Simulation summary

With v2-sregTM, we obtain for C16 Zr2Ni [I4/mcm] (+2.25% uniaxial strain along [110]) a N(E) within ~0.2 eV of EF of 1.026 states/eV per atom.